Cd2HgS3 in Cc | HISS+SOC | computed widest band gap in the vicinity of the Fermi level: 1.908 eV | computed gap between the highest occupied and lowest unoccupied levels: 1.908 eV
Ir2NiGe4 (iridium nickel germanide), thin (001)-oriented layer, roughly 11 angstroms thick, using the ordered phase's crystallographic axes, outermost iridium atoms replaced by ruthenium | DFT (PBEsol) | electronic DOS in a window of about ±0.2 eV centered on the Fermi energy: 0.618 states/eV per atom
orthorhombic ZnP2 (zinc phosphide) in Pna2_1, (100) face, 18.4 Å slab | HSE06 hybrid DFT | valence band maximum below the vacuum level: 5.38 eV
cubic Mo-Ir compound Mo3Ir in Pm-3n, point defect Rh_{Ir}, substituted fraction x = 1/8 | HSE06 hybrid DFT | electronic DOS in a window of about ±0.4 eV centered on the Fermi energy: 0.895 states/eV per atom